First-principles data

| Formula | Case | Method | Remark | Result |
|---|---|---|---|---|
| regular Si-O bond near the interface of amorphous SiO<sub>2</sub> on β-Ga<sub>2</sub>O<sub>3</sub>(-201) | 1.7 Å into the amorphous SiO2 from interface 1, total charge 0, reaction: Si-O + H2 → Si-H + H-O | HSE06 + transition-state theory with a kT/h prefactor | one path at one site in one model; the bonds that change differ from those named; an end point may not be fully relaxed; more than one step, with one saddle converged; the reactants have a lower arrangement; not checked against measurements | log10 of the ZPE-corrected forward rate constant in s⁻¹ at 125 °C -0.9; log10 of the ZPE-corrected forward rate constant in s⁻¹ at 400 °C 5.0 |
| reaction Ni(Me-amd)2* → Ni(CH3NC(CH3)NCH2)(Me-amd)* + H* on Ni/Si-terminated NiSi(111) precovered with 5.2 Cl per nm² | 1.54 nm² cell, Me-amd: N,N'-dimethylacetamidinate | RPBE//rev-vdW-DF2 | the layer rearranges into a higher form than its reference, and a lower one may exist; the search may have missed a lower arrangement of the layer | E<sub>TS</sub> − E<sub>IS</sub>, with the adsorbed reactant as initial state 1.13 eV; E<sub>TS</sub> relative to the gas-phase reactant 0.60 eV; ΔE<sub>TS</sub> relative to the clean surface (gas-phase reference for both) 1.56 eV |
| gaseous Hf(NH2)2(NMe2)2 | name: diamidobis(dimethylamido)hafnium | G0W0@ωB97X-D3(BJ)//ωB97X-D3(BJ) | not checked against measurements | BE of occupied level 1 (levels counted from the highest, degeneracies grouped) 8.1 eV; BE of occupied level 2 (levels counted from the highest, degeneracies grouped) 8.3 eV; BE of occupied level 3 (levels counted from the highest, degeneracies grouped) 8.9 eV; BE of occupied level 4 (levels counted from the highest, degeneracies grouped) 9.4 eV; BE of occupied level 5 (levels counted from the highest, degeneracies grouped) 11.0 eV; BE of occupied level 6 (levels counted from the highest, degeneracies grouped) 12.2 eV |
| intermediate in the aqueous cleavage of the Si-C bond of Si(OH)F2-CH3 (a cluster model of a low-k organosilicate) by water (helped by NH3) | 3 further explicit waters, etchant at 1 mol/L, associative path; at this point: adduct | ωB97M-V/SMD//B3LYP-D4 | - | WBI of the Si–C bond to the leaving group 0.77; partial charge on the central Si from IAO population analysis 1.86 e; IAO atomic charge on the departing C atom -0.93 e |